We ran DD-PBE0 on HSE06 geometries on the Sr-S pair (Sr_Hf–S_O) in baddeleyite-type hafnia (charge +1, spin 1/2, on the O site with 3 Hf at a mean 2.08 Å, about C1 symmetry, nucleus: O with 1 S at 1.66 Å, 2 Hf at 2.19 to 2.25 Å and 1 Sr at 2.46 Å, 1.66 Å from the atom with the most spin) (remark: this charge is never the stable one) and found that its isotropic part of the ¹⁷O hyperfine tensor is -23.0 MHz, its anisotropic part b of the ¹⁷O hyperfine interaction (A∥ = a_iso + 2b) is -24.8 MHz, its ¹⁷O quadrupole coupling constant is -8.01 MHz and its spin-up minus spin-down electron count in the atom's Voronoi cell is 0.137 electrons.